DFT results

r2SCAN meta-GGA run on O interstitial at the SiO2/Si0.5Ge0.5(001) interface (Si0.5Ge0.5 strained to Si), Si0.5Ge0.5 side of interface 1, 0.1 Å in, coordinated by 2 Si when charged 0 and by 2 Si when charged -2 (remark: one site in one model; a metastable level in HSE06; its rebonding leaves an atom further out short of a bond; the same calculation in HSE06 missed its lab check) finished: transition level above valence band of Si0.5Ge0.5 (-1/-2) = 0.22 eV